| Crystal | Space group | System | Method | Remark | Result | measured |
|---|---|---|---|---|---|---|
| Sr₂TiO₃F₂ | P4/nmm, No. 129 | vanadium substituting for titanium, 25% V doping | PBEsol | - | calculated gap between filled and empty levels 0.000 eV | - |
| La2Ni2O5 | C2/c | N substituting for O (4-fold site), 1 in 20 | r2SCAN+rVV10 | - | calculated gap between filled and empty levels 0.000 eV | - |
| Hg₄Zn₂Se₃Te₃ | P3m1, No. 156 | - | OFR2 | - | calculated gap between filled and empty levels 0.000 eV | - |
| Ti3Sn12S15PSe14 | P31m | - | r2SCAN+D3(BJ)-ATM | - | calculated gap between filled and empty levels 0.000 eV | - |
| indium vanadate-V | - | tellurium substituting for vanadium, on 1 of 4 sublattice sites | PBE0 | - | calculated gap between filled and empty levels 2.883 eV; net spin moment of the cell 1 μB; largest spin moment on one atom 0.820 μB | - |
| PtSe4 | - | Sb substituting for Pt in a sheet, 1 in 4 | HSE06 | - | calculated gap between filled and empty levels 0.000 eV | - |
| La2ScFeO6 | P-1 | neutral La vacancy, 30-atom cell | HSEsol | not the ground state | calculated gap between filled and empty levels 1.402 eV; net spin moment of the cell 12 μB; largest spin moment on one atom 3.432 μB | - |
| Cu3Au-type Pd₃Sn | - | hafnium substituting for palladium, on 1 of 24 sublattice sites | LAK | - | calculated gap between filled and empty levels 0.000 eV | - |
| silicon ditelluride | C2/c, No. 15 | neutral interstitial silicon, 36-atom host supercell | LDA | - | calculated gap between filled and empty levels 0.000 eV | - |
| In₂PAs | Cm, No. 8 | neutral arsenic-on-indium antisite (site 2 of 4), 32-atom host supercell | BLYP | - | calculated gap between filled and empty levels 0.166 eV | - |
| Cs₂TlAs | P2₁/m, No. 11 | mercury substituting for thallium, 12.5% Hg doping | HSE06 | doubtful: a missing or small moment may come from starting with too little spin, or none | calculated gap between filled and empty levels 0.000 eV; net spin moment of the cell 0.000 μB; largest spin moment on one atom 0.000 μB | - |
| InGa₄NAs₄ | Cm, No. 8 | neutral indium-on-gallium antisite (site 1 of 4), 30-atom host supercell | LDA | - | calculated gap between filled and empty levels 0.000 eV | - |
| InGa₃AsSb₃ | Pmm2, No. 25 | - | rev-vdW-DF2 | - | calculated gap between filled and empty levels 0.000 eV | - |
| Rb₅Co₂O₄ | P1̄, No. 2 | nickel substituting for cobalt (3-fold site), on 1 of 8 sublattice sites | r2SCAN0 | - | calculated gap between filled and empty levels 3.311 eV; net spin moment of the cell 19 μB; largest spin moment on one atom 2.525 μB | - |
| rock-salt lead sulfide | - | magnesium substituting for lead, 6.25% Mg doping | PBEsol | - | calculated gap between filled and empty levels 0.169 eV; calculated widest gap near the Fermi level 0.290 eV | undoped PbS (Fm-3m): band gap = 0.4 eV (bulk) |
| SrSnGe | P3m1, No. 156 | - | HSE06 | - | calculated gap between filled and empty levels 0.000 eV | - |